* B₂S₆Sr₃ in C2/c, electron carriers: HSE06 + spin-orbit coupling Seebeck coefficient at 900 K (doping 1e+18 per cm³) -744 μV/K, Seebeck coefficient at 900 K (doping 1e+19 per cm³) -546 μV/K, Seebeck coefficient at 900 K (doping 1e+20 per cm³) -348 μV/K, Seebeck coefficient at 900 K (doping 1e+21 per cm³) -152 μV/K
* O₅Sr₂Zn₃ in Immm, holes: r2SCAN + spin-orbit coupling (remark: The undoped crystal's own electrons and holes change the coefficient by 10 μV/K or more up to 10¹⁸ per cm³ at 900 K, and the second set's often at heavier doping and lower temperature too. Those values hang on the gap, and on giving electrons and holes the same relaxation time. r2SCAN usually makes a gap too narrow. HSE06 gives these bands a gap of 2.01 eV) Seebeck coefficient at 900 K (doping 1e+18 per cm³) 491 μV/K, Seebeck coefficient at 900 K (doping 1e+19 per cm³) 530 μV/K, Seebeck coefficient at 900 K (doping 1e+20 per cm³) 335 μV/K, Seebeck coefficient at 900 K (doping 1e+21 per cm³) 140 μV/K
* zeolite Li-A(BW) (LiAlSiO₄·H₂O), electron carriers: r2SCAN + spin-orbit coupling Seebeck coefficient at 900 K (doping 1e+18 per cm³) -552 μV/K, Seebeck coefficient at 900 K (doping 1e+19 per cm³) -355 μV/K, Seebeck coefficient at 900 K (doping 1e+20 per cm³) -170 μV/K
* BaBiBS4 in C2/m, holes: r2SCAN + spin-orbit coupling Seebeck coefficient at 900 K (doping 1e+18 per cm³) 701 μV/K, Seebeck coefficient at 900 K (doping 1e+19 per cm³) 503 μV/K, Seebeck coefficient at 900 K (doping 1e+20 per cm³) 307 μV/K, Seebeck coefficient at 900 K (doping 1e+21 per cm³) 130 μV/K
* Sb2Te3 in P-3m1, holes: r2SCAN + spin-orbit coupling (remark: The undoped crystal's own electrons and holes change the coefficient by 10 μV/K or more up to 10¹⁸ per cm³ at 300 K, up to 10¹⁹ at 600 K and up to 10²⁰ at 900 K, and the second set's often at heavier doping and lower temperature too. Those values hang on the gap, and on giving electrons and holes the same relaxation time. r2SCAN usually makes a gap too narrow. HSE06 gives these bands a gap of 0.16 eV) Seebeck coefficient at 900 K (doping 1e+18 per cm³) 8 μV/K, Seebeck coefficient at 900 K (doping 1e+19 per cm³) 66 μV/K, Seebeck coefficient at 900 K (doping 1e+20 per cm³) 220 μV/K, Seebeck coefficient at 900 K (doping 1e+21 per cm³) 120 μV/K
* O₃PtZn in R-3, electron carriers: HSE06 + spin-orbit coupling Seebeck coefficient at 900 K (doping 1e+18 per cm³) -780 μV/K, Seebeck coefficient at 900 K (doping 1e+19 per cm³) -582 μV/K, Seebeck coefficient at 900 K (doping 1e+20 per cm³) -384 μV/K, Seebeck coefficient at 900 K (doping 1e+21 per cm³) -188 μV/K
* CaAg2SnS4 in I-42m, holes: HSE06 + spin-orbit coupling Seebeck coefficient at 900 K (doping 1e+18 per cm³) 794 μV/K, Seebeck coefficient at 900 K (doping 1e+19 per cm³) 596 μV/K, Seebeck coefficient at 900 K (doping 1e+20 per cm³) 399 μV/K, Seebeck coefficient at 900 K (doping 1e+21 per cm³) 210 μV/K
* AuCaScSe₃ in P2₁/m, holes: r2SCAN + spin-orbit coupling (remark: The undoped crystal's own electrons and holes change the coefficient by 10 μV/K or more up to 10¹⁹ per cm³ at 300 K, up to 10²⁰ at 600 K and up to 10²⁰ at 900 K, and the second set's often at heavier doping and lower temperature too. Those values hang on the gap, and on giving electrons and holes the same relaxation time. r2SCAN usually makes a gap too narrow. HSE06 gives these bands a gap of 0.18 eV) Seebeck coefficient at 900 K (doping 1e+18 per cm³) 4 μV/K, Seebeck coefficient at 900 K (doping 1e+19 per cm³) 10 μV/K, Seebeck coefficient at 900 K (doping 1e+20 per cm³) 56 μV/K, Seebeck coefficient at 900 K (doping 1e+21 per cm³) 26 μV/K
* BeN₄Si₂Zn in I-4, holes: HSE06 + spin-orbit coupling Seebeck coefficient at 900 K (doping 1e+18 per cm³) 893 μV/K, Seebeck coefficient at 900 K (doping 1e+19 per cm³) 694 μV/K, Seebeck coefficient at 900 K (doping 1e+20 per cm³) 496 μV/K, Seebeck coefficient at 900 K (doping 1e+21 per cm³) 301 μV/K
* Br₄ORb₆ in R-3c, electron carriers: r2SCAN + spin-orbit coupling Seebeck coefficient at 900 K (doping 1e+18 per cm³) -517 μV/K, Seebeck coefficient at 900 K (doping 1e+19 per cm³) -321 μV/K, Seebeck coefficient at 900 K (doping 1e+20 per cm³) -143 μV/K
* Rb2SiAs2 in Ibam, holes: r2SCAN + spin-orbit coupling Seebeck coefficient at 900 K (doping 1e+18 per cm³) 670 μV/K, Seebeck coefficient at 900 K (doping 1e+19 per cm³) 477 μV/K, Seebeck coefficient at 900 K (doping 1e+20 per cm³) 283 μV/K, Seebeck coefficient at 900 K (doping 1e+21 per cm³) 105 μV/K
* BaAg2SnSeS3 in P1, electrons: r2SCAN + spin-orbit coupling (remark: The undoped crystal's own electrons and holes change the coefficient by 10 μV/K or more up to 10¹⁸ per cm³ at 900 K, and the second set's often at heavier doping and lower temperature too. Those values hang on the gap, and on giving electrons and holes the same relaxation time. r2SCAN usually makes a gap too narrow. HSE06 gives these bands a gap of 1.21 eV) Seebeck coefficient at 900 K (doping 1e+18 per cm³) -359 μV/K, Seebeck coefficient at 900 K (doping 1e+19 per cm³) -302 μV/K, Seebeck coefficient at 900 K (doping 1e+20 per cm³) -138 μV/K, Seebeck coefficient at 900 K (doping 1e+21 per cm³) -66 μV/K